{"formula": "Sc4P3N", "sg": "Pm-3m, #221", "xc": "PBEsol", "remark": "doubtful: the cell and its end members may not have kept one structure", "excess enthalpy over a mechanical mixture of Fm-3m ScN and Fm-3m ScP [meV atom⁻¹]": 268.3}